Calculated properties

Within HSE06 ΔSCF on r2SCAN+rVV10 geometries, a surface Hf atom (bonded to 5 F and O, and to N of the adsorbate; 0.7 Å below the adsorbate-free surface's top heavy atom) beside intact adsorbed ZrCp(NMe2)3 on fluorinated m-HfO2(-111) at a coverage of 18.3 F atoms nm⁻² (at a coverage of 0.76/nm²) (remark: its lab check passed, but had no case like this; the surface is metastable, as it has a lower form; partly dissociated, with a bond stretched by over 18%; a bond of the surface opens; less sure, as electrons probably drifted into a level that the hole pulls down; less sure for a transition metal in a compound) is found to have a Hf 4f7/2 BE shift from the substrate signal of 1.63 eV. Within HSE06 ΔSCF on r2SCAN+rVV10 geometries, a Hf atom (in C6H17HfN2S; bonded to 2 N and S, and to 2 O of the surface) of the adsorbed product of the step O-Hf(NEtMe)3* + H2S → O-Hf(NEtMe)2(SH)* + HNEtMe (earlier: Hf(NEtMe)4 binds at O-H and loses NEtMe as HNEtMe) on silanol-terminated SiO2 (α-cristobalite, (101) face) with 4.9 single ≡Si–OH sites per nm² (at a coverage of 0.61/nm²) (remark: not checked against measurements; the product may have lower forms; less sure for a transition metal in a compound) is found to have a ΔBE(Hf 4f7/2) vs. Hf bonded to 4 N in Hf(NEtMe)4(g) of 0.91 eV.